Calculated properties

trigonal BaCd2CTe(11-20) surface (P3m1, No. 156), 8.8 Å thick film
functional: HSE06
EA: 2.99 eV

tetragonal RbInS2(110) surface (I-42d, No. 122), 7.8 Å thick film
functional: HSE06@PBE
calculated lowest direct band-gap energy E_dir: 3.108 eV

hexagonal NbWS2Se2 (P-6m2, No. 187), point defect Br_Se, 12.5% Br substitution
functional: TPSS
remark: doubtful
D(E) averaged from about 0.4 eV below to about 0.4 eV above EF: 0.297 states/eV per atom

rhombohedral Na2H6SnO6 (R-3, No. 148), freestanding sheet, 2 monolayers
functional: PBE+D3(BJ)
thickness d from the bottommost to the topmost atom: 8.364 Å
average layer-to-layer distance: 4.560 Å

Cr2BrCl5, freestanding sheet
functional: PET-OMat-S (machine-learned potential)
remark: doubtful: the cell and its end members may not have kept one structure
mixing energy relative to isostructural CrBr3 and CrCl3 sheets: 1.483 meV per atom

orthorhombic RhPtO4(010) surface (Cmmm, No. 65), 6.4 Å thick film
functional: PBEsol
work function Φ: 6.62 eV

beta-Sn3N4 (P63/m), (0001) surface, 8.7 Å film
functional: PBE+D3(BJ)
work function Φ: 5.54 eV

monoclinic Al3InP2Sb2 (Cm, No. 8)
functional: PBEsol
calculated bandgap: 0.80 eV

monoclinic NaYSeS (Cm, No. 8)
functional: SevenNet-0 (machine-learned potential)
modulus of rigidity (Hill average): 22.24 GPa
Hill-averaged Young's modulus: 56.48 GPa
highest zone-center phonon frequency of the computed cell: 240.8 cm-1
enthalpy of mixing ΔH_mix from the R-3m end members NaYS2 and NaYSe2: 4.012 meV per atom
Poisson's ratio (Voigt–Reuss–Hill average): 0.270
longitudinal wave velocity of the polycrystalline aggregate: 4.330 km s⁻¹

Mn3Ir, film, in (0001) orientation,, t ≈ 8 Å, outermost Mn atoms replaced with Mg
functional: PBE
D(E) averaged from about 0.2 eV below to about 0.2 eV above EF: 1.013 states/eV per atom

SnGe2Te3 (Cm), (010) surface, 8.5 Å film
functional: HSE06@PBE
IP: 4.67 eV

wurtzite CdO (P63mc), neutral Cd vacancy, 36-atom cell, O-rich
functional: PBEsol
E_form: 2.89 eV